Computed values

According to HSE06-D3//r2SCAN+rVV10, Ta(NMe2)5 adsorbed on amorphous Al2O3 with 7.2 OH per nm² (coverage 0.45 per nm², reacted: TaC10H31N5 (with H from the surface, on O)) (remark: not checked against measurements; one small patch, and a learned potential made the glass; the surface is metastable, as it has a lower form; other products may be lower) has a reactive adsorption energy from the gas (negative if exothermic) of -1.97 eV.
According to RPBE-D3//r2SCAN+rVV10, Ta(NMe2)5 adsorbed on amorphous SiO2 with 4.1 OH per nm² (coverage 0.69 per nm², reacted: TaC10H31N5 (with H from the surface, on O)) (remark: the same calculation in r2SCAN+rVV10 missed its lab check; one small patch, and a learned potential made the glass; the surface is metastable, as it has a lower form; other products may be lower) has a reactive adsorption energy from the gas (negative if exothermic) of -1.98 eV.
At the rev-vdW-DF2//r2SCAN+rVV10 level, clean p(2×2) Si(100) with tilted (buckled) surface dimers and adsorbed SiF₄ (coverage 0.85 per nm², reacted: split into SiF3 (on Si) and F (on Si), 1 Si-F bond opened) (remark: the same calculation in r2SCAN+rVV10 missed its lab check; other products may be lower) shows a reactive adsorption energy from the gas (negative if exothermic) of -1.68 eV.
According to r2SCAN+rVV10, MeNH2 adsorbed on hydroxylated anatase TiO2(001), with 4.7 terminal OH per nm² (coverage 0.78 per nm², reacted: CH6N (with H from the surface, unbound)) (remark: not checked against measurements; the real surface's reconstruction is left out; other products may be lower) has a reactive adsorption energy from the gas (negative if exothermic) of -1.20 eV.
According to HSE06-D3//r2SCAN+rVV10, AlMe3 adsorbed on bare Ge(111), with adatoms and rest atoms (2×2) (coverage 0.60 per nm², reacted: split into AlC2H6 (on Ge) and CH3 (on Ge), 1 Al-C bond opened) (remark: the same calculation in r2SCAN+rVV10 missed its lab check; counts from the monomer, though the vapour can be largely dimers; other products may be lower) has a reactive adsorption energy from the gas (negative if exothermic) of -1.96 eV.
According to RPBE-D3//r2SCAN+rVV10, W(CO)₆ adsorbed on the (0001) face of β-Si₃N₄ carrying 6.0 × 10¹⁴ cm⁻² NH₂ and 6.0 × 10¹⁴ cm⁻² NH (coverage 0.67 per nm², reacted: WC6H2NO6 (with NH2 from the surface, on Si)) (remark: not checked against measurements; other products may be lower) has a reactive adsorption energy from the gas (negative if exothermic) of -0.29 eV.
At the ωB97M-V//r2SCAN+rVV10 level, TiCl₄ adsorbed on the hydroxylated bixbyite Y₂O₃ (111) surface (3.1 bridging OH nm⁻²) (coverage 0.52 per nm², reacted: split into TiCl3 (on O and Y) and Cl (on Y), 1 Ti-Cl bond opened) (remark: not checked against measurements; other products may be lower) shows a reactive adsorption energy from the gas (negative if exothermic) of -5.20 eV.
According to rev-vdW-DF2, GaMe3 adsorbed on W(110), with half a layer of O in threefold hollows (2×1) (coverage 0.88 per nm², reacted: split into GaC2H6 (on W) and CH3 (on W), 1 Ga-C bond opened) (remark: not checked against measurements; other products may be lower) has a reactive adsorption energy from the gas (negative if exothermic) of -1.54 eV.
At the rev-vdW-DF2//r2SCAN+rVV10 level, the SOCl₂ adsorption complex on Si₀.₅Ge₀.₅(100)-(2x1) at an hydrogen coverage of one atom per dimer atom (coverage 0.82 per nm², reacted: split into SOCl (on Si) and Cl (on Ge), 1 S-Cl bond opened) (remark: not checked against measurements; one random arrangement of the alloy; other products may be lower) shows a reactive adsorption energy from the gas (negative if exothermic) of -1.51 eV.
At the rev-vdW-DF2//r2SCAN+rVV10 level, SiCl4 adsorbed on bare monoclinic ZrO2(-111) (coverage 0.75 per nm², reacted: split into SiCl3 (on O and Zr) and Cl (on Zr), 1 Si-Cl bond opened) (remark: not checked against measurements; other products may be lower) shows a reactive adsorption energy from the gas (negative if exothermic) of -2.50 eV.
At the ωB97M-V//r2SCAN+rVV10 level, ClF₃ adsorbed on OH-terminated amorphous HfO₂ (6.7 OH nm⁻²) (coverage 0.84 per nm², reacted: split into FCl (unbound) and 2 × F (on Hf), 2 Cl-F bonds opened) (remark: not checked against measurements; one small patch, and a learned potential made the glass; other products may be lower) shows a reactive adsorption energy from the gas (negative if exothermic) of -3.50 eV.
At the r2SCAN+rVV10 level, SiH4 adsorbed on bare Rh(111) (coverage 1.01 per nm², reacted: split into SiH (on Rh) and 3 × H (on Rh), 3 Si-H bonds opened) (remark: this method missed its lab check) shows a reactive adsorption energy from the gas (negative if exothermic) of -3.90 eV.
According to rev-vdW-DF2, SOCl2 adsorbed on bare Co(0001) (coverage 1.19 per nm², reacted: split into S (on Co), O (on Co) and 2 × Cl (on Co), 1 S-O and 2 S-Cl bonds opened) (remark: the same calculation in r2SCAN+rVV10 missed its lab check) has a reactive adsorption energy from the gas (negative if exothermic) of -7.20 eV.
According to rev-vdW-DF2, pyridine adsorbed on Ir(111), with a quarter layer of O in fcc hollows (2×2) (coverage 0.98 per nm², reacted: split into C5H4N (on Ir and O) and H (on Ir), 1 C-H bond opened) (remark: not checked against measurements; other products may be lower) has a reactive adsorption energy from the gas (negative if exothermic) of -2.15 eV.
According to vdW-DF2, HBr on p(2×1)-O/Mo(110), 0.5 ML O in threefold hollows (coverage 0.89 per nm², reacted: split into Br (on Mo) and H (on Mo), 1 Br-H bond opened) (remark: not checked against measurements) has a reactive adsorption energy from the gas (negative if exothermic) of -1.52 eV.
At the r2SCAN+rVV10 level, F₂/H(1 ML, fcc)/Ru(0001) (coverage 0.99 per nm², reacted: split into HF (with H from the surface, unbound) and F (on Ru), 1 F-F bond opened) (remark: not checked against measurements) shows a reactive adsorption energy from the gas (negative if exothermic) of -5.59 eV.